At the DFT-r2SCAN level, B2Fe3Hf (P6/mmm) shows an average Hf Bader charge of 1.77 e, an average Fe Bader charge of -0.07 e and an average B Bader charge of -0.78 e.

According to DFT-r2SCAN, AgF4NaZn (Imma) has an average Na Bader charge of 0.90 e, an average Ag Bader charge of 0.75 e, an average Zn Bader charge of 1.50 e and an average F Bader charge of -0.79 e.

At the DFT-r2SCAN level, CaCu3Ga5 (Cmcm) shows an average Ca Bader charge of 1.45 e, an average Cu Bader charge of -0.49 e and an average Ga Bader charge of 0.00 e.

According to r2SCAN+rVV10, Ag3Cl6Na2Tl (C2/m) has an average Na Bader charge of 0.88 e, an average Tl Bader charge of 0.69 e, an average Ag Bader charge of 0.61 e and an average Cl Bader charge of -0.72 e.